Calculated properties

We ran r2SCAN on Y3RuIn2 in Cmmm and found that its colour CIELAB (L*) is 76, its colour CIELAB (a*) is 2, its colour CIELAB (b*) is -3 and its colour CIELAB (C*) is 3.
We ran r2SCAN on hexagonal AlBC in P-6m2 (remark: metallic, and in good metals electrons carry most of the heat) and found that its bulk over shear modulus is 1.04, its longitudinal sound speed is 12.1 km/s, its transverse sound speed is 7.82 km/s, its mean sound speed is 8.58 km/s, its Debye temperature is 1203 K and its minimum lattice thermal conductivity is 3.4 W/(m K).
We ran r2SCAN on hexagonal Gd3Mg3Hg2Zn intermetallic in P-62m and found that its volume is 24.3 Å³ per atom.
We ran r2SCAN on CaCuScTe2S in Cmcm and found that its bulk modulus is 55 GPa.